{"formula": "YLuZr", "sg": "P3m1", "xc": "r2SCAN meta-GGA", "lowest optical phonon frequency at Γ (imaginary shown as negative) [1/cm]": 39.66}
{"formula": "Ca4Cu4As2BiSb", "sg": "Imm2", "xc": "HSE06 hybrid DFT", "remark": "doubtful: the cell and its end members may not have kept one structure", "mixing energy relative to Ca2Cu2AsSb and Ca2Cu2AsBi in the P-6m2 structure [meV per atom]": -0.336}
{"formula": "ordered In0.2Ga0.8As", "sg": "I-4m2", "xc": "vdW-DF-cx", "V/N [Å^3/atom]": 24.0}
{"formula": "CuSb", "sg": "Fm-3m", "xc": "PET-OMAD-S (machine-learned potential)", "V/N [Å^3/atom]": 19.1}